Calculated properties

DFT-r2SCAN run on Rh2LaGeN in Cmcm finished: Ge 4s PDOS per atom integrated over occupied states = 1.4, occupied Ge 4s band center relative to the Fermi level = -9.52 eV, Ge 4p PDOS per atom integrated over occupied states = 2.6, occupied Ge 4p band center relative to the Fermi level = -3.88 eV, N 2p PDOS per atom integrated over occupied states = 3.9, occupied N 2p band center relative to the Fermi level = -4.02 eV
DFT-r2SCAN run on ZnPt15Mn4 in P4/mmm finished: minimum manganese–platinum bond distance d_min = 2.75 Å, closest Pt–Pt contact distance = 2.75 Å, minimum platinum–zinc bond distance d_min = 2.75 Å
r2SCAN shifted to the HSE06 gap + spin-orbit coupling run on K2InNpO6 in Fm-3m finished: direct-transition absorption coefficient α(589 nm) = 0.00 per μm, ideal solar conversion efficiency of a 0.5 micron thick PV cell without phonon-assisted absorption = 9.4 %
r2SCAN+U run on ordered Ba0.25Sr0.75MnO3 in P-6m2 finished: conduction-band effective mass parallel to the ab plane = 3.6 m0, effective electron mass in the c direction = 1.9 m0
DFT-r2SCAN run on ZrAmF6 in Cmme finished: effective mass of electrons along the crystallographic a axis = 7.8 m0, b-axis electron effective mass = 15 m0, effective electron mass in the c direction = 27 m0
DFT-r2SCAN run on Ga2Pd2Y in I4/mmm finished: mean atomic volume = 18.2 Å3/atom
DFT-r2SCAN run on K2Ca2C3O9 in R3 finished: average QTAIM charge of K = 0.88 e, average QTAIM charge of Ca = 1.66 e, average QTAIM charge of C = 2.33 e, average QTAIM charge of O = -1.34 e
DFT-r2SCAN run on Sc7FeCl12 in R-3 finished: m*_DOS (electrons) = 8.8 m0, CB effective density of states at room temperature = 6.5e+20 cm⁻³, separation between the lowest conduction band and the next one of the same spin = 0.00 eV, hole mass = 3.2 m0, density of states effective mass of holes = 3.8 m0, effective density of states in the valence band at room temperature = 1.9e+20 cm⁻³
DFT-r2SCAN run on ordered Sc3Ga0.5Al0.5 in P4/mmm finished: principal EFG component V_zz at the Ga site = 0.23 ×10²¹ V/m², EFG asymmetry (Ga) = 0.00, absolute value of eQV_zz/h at the gallium nucleus = 0.959 MHz, highest nuclear quadrupole resonance frequency of gallium = 0.480 MHz, principal EFG component V_zz at the Al site = -0.09 ×10²¹ V/m², EFG asymmetry (Al) = 0.00
DFT-r2SCAN run on Pt2La2Si in Immm finished: electronic density of states at the Fermi level N(E_F) = 0.45 per eV per atom
DFT-r2SCAN run on Fe2Yb in P63/mmc finished: Yb 5d PDOS per atom integrated over occupied states = 2.2, occupied Yb 5d band center relative to the Fermi level = -2.35 eV, Yb 4f PDOS per atom integrated over occupied states = 13.6, occupied Yb 4f band center relative to the Fermi level = -0.46 eV, Fe 3d PDOS per atom integrated over occupied states = 6.7, occupied Fe 3d band center relative to the Fermi level = -2.56 eV
r2SCAN+rVV10 run on C5H4IN2O2Rh in P21/c finished: N 2p PDOS per atom integrated over occupied states = 3.3, occupied N 2p band centre relative to the VBM = -6.77 eV, H 1s PDOS per atom integrated over occupied states = 0.6, occupied H 1s band centre relative to the VBM = -8.10 eV, I 5p PDOS per atom integrated over occupied states = 5.4, occupied I 5p band centre relative to the VBM = -2.02 eV
r2SCAN+rVV10 shifted to the HSE06 gap run on HfBaTe3 in Pnma finished: refractive index n (λ → ∞) = 3.56, ε_inf = 12.7, real part of the complex refractive index at 589 nm = 3.91, optical anisotropy Δn in the long-wavelength limit = 0.756, birefringence at 589 nm = 0.247, direct absorption edge (α = 1 μm⁻¹) = 0.35 eV
DFT-r2SCAN run on RuRh5Ga6 in Immm finished: real part of the dielectric constant at a wavelength of 633 nm = 6.5, imaginary permittivity ε″ at 633 nm = 18
DFT-HSE06 run on YCa2NaBr8 in P2/m finished: theoretical smallest direct gap = 5.24 eV, theoretical band-gap energy (incl. SOC) = 5.13 eV
r2SCAN+rVV10 run on AgSb6Te10 in R-3m, 121Sb Mössbauer spectrum finished: mean isomer shift δ with respect to InSb = -5.71 mm/s